Calculated properties

* amorphous In-Ga oxide (In:Ga = 1:1), In atom (with a share of the trapped electrons; neighbours O at 2.13, 2.14, 2.24 and 2.35 Å; nearest metal In at 2.79 Å; 2.84 Å from the defect) at interstitial H (charge -1; as a hydroxyl; nearest metals Ga at 2.6 Å, In at 2.7 Å, In at 2.9 Å, In at 2.9 Å and Ga at 2.9 Å): HSE06 on r2SCAN geometries (remark: such values missed their lab check, which had only other elements; a learned potential made the glass; metals trap two of the electrons, and in HSE06 such forms are almost never as stable as charge +1) quadrupole coupling C_Q of ¹¹⁵In -268 MHz, field-gradient asymmetry η 0.49
* amorphous In-Zn oxide (In:Zn = 2:1), In atom (neighbours O at 2.08, 2.10, 2.21, 2.22, 2.30 and 2.33 Å; nearest metal Zn at 2.97 Å; 2.53 Å from the defect) at an O vacancy (charge +2; the missing O was bonded to 3 In and 1 Zn; nearest metals In at 2.0 Å, Zn at 2.4 Å, In at 2.5 Å, In at 2.6 Å and Zn at 3.2 Å): HSE06 on r2SCAN geometries (remark: such values missed their lab check, which had only other elements; a learned potential made the glass; the sign means little, as η is near 1) quadrupole coupling C_Q of ¹¹⁵In -186 MHz, field-gradient asymmetry η 1
* amorphous In-Ga-Zn oxide (In:Ga:Zn = 3:1:1), In atom (bonded to 5 O; 3.70 Å from the defect) at interstitial H (charge -1; as a hydroxyl; nearest metals Ga at 2.5 Å, In at 2.6 Å, In at 2.7 Å, Zn at 2.8 Å and In at 2.8 Å): LAK on r2SCAN geometries (remark: such values missed their lab check, which had only other elements; a learned potential made the glass; it may ionize in a larger cell; metals trap two of the electrons, and in HSE06 such forms are almost never as stable as charge +1) quadrupole coupling C_Q of ¹¹⁵In 216 MHz
* a-InGaZnO (In:Ga:Zn = 2:1:3), In atom (bonded to 5 O at 2.09 to 2.19 Å), defect-free, quenched sample 5: HSE06 on r2SCAN geometries (remark: such values missed their lab check, which had only other elements; a learned potential made the glass) quadrupole coupling C_Q of ¹¹⁵In 303 MHz
* amorphous indium gallium oxide with an atomic In:Ga ratio of 2:1, In atom (bonded to 6 O; 3.40 Å from the defect) at interstitial H (charge +1; as a hydroxyl; nearest metals In at 2.5 Å, Ga at 2.6 Å, In at 2.6 Å, Ga at 2.8 Å and In at 2.8 Å): r²SCAN (remark: such values missed their lab check, which had only other elements; a learned potential made the glass) quadrupole coupling C_Q of ¹¹⁵In -199 MHz, field-gradient asymmetry η 0.58
* a-InGaZnO (In:Ga:Zn = 2:3:1), In atom (bonded to 6 O; 3.97 Å from the defect) at an O vacancy holding two H (charge 0; as two H on metals; the missing O was bonded to 2 In and 1 Ga; nearest metals Ga at 1.8 Å, In at 2.1 Å, In at 2.5 Å, Ga at 3.0 Å and Zn at 3.0 Å): LAK on r2SCAN geometries (remark: such values missed their lab check, which had only other elements; a learned potential made the glass) quadrupole coupling C_Q of ¹¹⁵In -113 MHz
* amorphous In-Ga-Zn oxide (In:Ga:Zn = 1:2:1), In atom (bonded to 5 O at 2.06 to 2.24 Å), defect-free, quenched sample 5: HSE06 on r2SCAN geometries (remark: such values missed their lab check, which had only other elements; a learned potential made the glass) quadrupole coupling C_Q of ¹¹⁵In -260 MHz
* amorphous In-Ga-Zn oxide (In:Ga:Zn = 10:1:1), In atom (with a share of the trapped electrons; neighbours O at 2.04, 2.17, 2.27, 2.39 and 2.56 Å; nearest metal Ga at 2.90 Å; 1.94 Å from the defect) at an O vacancy (charge 0; the missing O was bonded to 3 In and 1 Ga; nearest metals Ga at 1.7 Å, In at 1.9 Å, In at 2.4 Å, In at 2.9 Å and In at 3.5 Å): r²SCAN (remark: such values missed their lab check, which had only other elements; a learned potential made the glass) quadrupole coupling C_Q of ¹¹⁵In -296 MHz, field-gradient asymmetry η 0.31
* amorphous indium zinc oxide with an atomic In:Zn ratio of 5:1, In atom (bonded to 6 O; 3.87 Å from the defect) at an O vacancy with one H 4.1 Å away (charge +1; as H on metal; the missing O was bonded to 4 In; the metals nearest to the vacant site are In at 2.2 Å, In at 2.3 Å, In at 2.5 Å, In at 2.7 Å and Zn at 2.9 Å): r²SCAN (remark: such values missed their lab check, which had only other elements; a learned potential made the glass; the sign means little, as η is near 1) quadrupole coupling C_Q of ¹¹⁵In -218 MHz, field-gradient asymmetry η 0.99
* amorphous In2O3, In atom (neighbours O at 2.10, 2.14, 2.18, 2.27, 2.32 and 2.39 Å; nearest metal In at 3.15 Å; 2.4 Å from the defect) at interstitial H (charge +1; as a hydroxyl; nearest metals In at 2.4 Å, In at 2.7 Å, In at 2.8 Å, In at 2.9 Å and In at 3.7 Å): HSE06 on r2SCAN geometries (remark: such values missed their lab check, which had only other elements; a learned potential made the glass) quadrupole coupling C_Q of ¹¹⁵In -223 MHz, field-gradient asymmetry η 0.43
* amorphous indium gallium oxide with an atomic In:Ga ratio of 1:2, In atom (with a share of the trapped electrons; neighbours O at 2.08, 2.30, 2.33, 2.39 and 2.41 Å; nearest metal In at 2.92 Å; 2.48 Å from the defect) at interstitial H (charge -1; as a hydroxyl; nearest metals In at 2.5 Å, In at 2.5 Å, In at 2.5 Å, Ga at 2.9 Å and Ga at 3.1 Å): r²SCAN (remark: such values missed their lab check, which had only other elements; a learned potential made the glass; metals trap two of the electrons, and in HSE06 such forms are almost never as stable as charge +1; includes a lasting rearrangement of the glass) quadrupole coupling C_Q of ¹¹⁵In -431 MHz, field-gradient asymmetry η 0.31
* amorphous indium gallium oxide with an atomic In:Ga ratio of 3:1, In atom (bonded to 5 O at 2.04 to 2.19 Å), defect-free, quenched sample 5: r²SCAN (remark: such values missed their lab check, which had only other elements; a learned potential made the glass; the sign means little, as η is near 1) quadrupole coupling C_Q of ¹¹⁵In 183 MHz, field-gradient asymmetry η 0.95
* amorphous indium zinc oxide with an atomic In:Zn ratio of 1:2, In atom (bonded to 6 O; to 7 O without the defect; 2.45 Å from the defect) at interstitial H (charge +1; as a hydroxyl; nearest metals Zn at 2.3 Å, Zn at 2.4 Å, In at 2.5 Å, Zn at 2.5 Å and Zn at 2.6 Å): LAK on r2SCAN geometries (remark: such values missed their lab check, which had only other elements; a learned potential made the glass) quadrupole coupling C_Q of ¹¹⁵In -140 MHz
* a-InGaZnO (In:Ga:Zn = 1:4:1), In atom (bonded to 6 O; 3.50 Å from the defect) at interstitial H (charge -1; as H on metal; nearest metals In at 1.7 Å, Ga at 2.6 Å, In at 2.7 Å, Ga at 2.8 Å and Zn at 2.8 Å): HSE06 on r2SCAN geometries (remark: such values missed their lab check, which had only other elements; a learned potential made the glass; usually not the lowest form at this charge) quadrupole coupling C_Q of ¹¹⁵In -186 MHz
* a-InGaZnO (In:Ga:Zn = 3:2:1), In atom (bonded to 4 O at 2.00 to 2.17 Å), defect-free, quenched sample 8: HSE06 on r2SCAN geometries (remark: such values missed their lab check, which had only other elements; a learned potential made the glass) quadrupole coupling C_Q of ¹¹⁵In -463 MHz
* a-InGaZnO (In:Ga:Zn = 5:1:3), In atom (bonded to 6 O at 2.14 to 2.29 Å), defect-free, quenched sample 6: HSE06 on r2SCAN geometries (remark: such values missed their lab check, which had only other elements; a learned potential made the glass) quadrupole coupling C_Q of ¹¹⁵In -145 MHz
* amorphous indium zinc oxide with an atomic In:Zn ratio of 1:5, In atom (bonded to 5 O; to 6 O without the defect; 2.50 Å from the defect) at an O vacancy (charge 0; the missing O was bonded to 1 In and 3 Zn; nearest metals Zn at 1.7 Å, Zn at 1.7 Å, Zn at 1.7 Å, In at 2.5 Å and In at 3.4 Å): r²SCAN (remark: such values missed their lab check, which had only other elements; a learned potential made the glass) quadrupole coupling C_Q of ¹¹⁵In -194 MHz, field-gradient asymmetry η 0.32
* amorphous indium zinc oxide with an atomic In:Zn ratio of 1:1, In atom (bonded to 6 O; 2.93 Å from the defect) at interstitial H (charge -1; as H on metal; nearest metals Zn at 1.6 Å, Zn at 1.6 Å, In at 2.9 Å, In at 2.9 Å and In at 3.2 Å): r²SCAN (remark: such values missed their lab check, which had only other elements; a learned potential made the glass; usually not the lowest form at this charge; includes a lasting rearrangement of the glass; the sign means little, as η is near 1) quadrupole coupling C_Q of ¹¹⁵In 197 MHz, field-gradient asymmetry η 0.98
* a-InGaZnO (In:Ga:Zn = 4:1:1), In atom (bonded to 6 O; 3.79 Å from the defect) at an O vacancy (charge 0; the missing O was bonded to 3 In; nearest metals In at 1.5 Å, In at 2.3 Å, In at 2.8 Å, In at 3.8 Å and In at 3.9 Å): HSE06 on r2SCAN geometries (remark: such values missed their lab check, which had only other elements; a learned potential made the glass; includes a lasting rearrangement of the glass; the sign means little, as η is near 1) quadrupole coupling C_Q of ¹¹⁵In 202 MHz
* amorphous In-Ga-Zn oxide (In:Ga:Zn = 5:1:6), In atom (bonded to 6 O; 3.94 Å from the defect) at an O vacancy holding one H (charge -1; as H on metal; the missing O was bonded to 4 Zn; nearest metals Zn at 1.8 Å, Zn at 1.9 Å, Zn at 2.1 Å, Zn at 2.1 Å and Ga at 3.5 Å): LAK on r2SCAN geometries (remark: such values missed their lab check, which had only other elements; a learned potential made the glass; it may ionize in a larger cell; metals trap two of the electrons, and in HSE06 such forms are almost never as stable as charge +1) quadrupole coupling C_Q of ¹¹⁵In 144 MHz
* amorphous In-Ga-Zn oxide (In:Ga:Zn = 2:1:2), In atom (bonded to 5 O; 2.85 Å from the defect) at interstitial H (charge -1; as a hydroxyl; nearest metals Zn at 2.6 Å, In at 2.6 Å, In at 2.9 Å, In at 2.9 Å and In at 3.0 Å): HSE06 on r2SCAN geometries (remark: such values missed their lab check, which had only other elements; a learned potential made the glass; it may ionize in a larger cell; metals trap two of the electrons, and in HSE06 such forms are almost never as stable as charge +1) quadrupole coupling C_Q of ¹¹⁵In 197 MHz